DFT results

We ran PW91 on cubic Al$_{4}$Sb$_{3}$P (space group P$\bar{4}$3m) and found that its calculated energy gap is 0.84 eV.
When Ga3Al3NSb5 (space group P3m1) is calculated with HSEsol, the calculated energy gap is 0.00 eV.
We ran r2SCAN0 on cubic Ba$_{2}$PbTiO$_{6}$ (space group Fm$\bar{3}$m) and found that its calculated energy gap is 4.01 eV.
When a 2D form of ZnAl$_{2}$S$_{4}$ is calculated with HSE06@PBE, the calculated energy gap is 2.63 eV.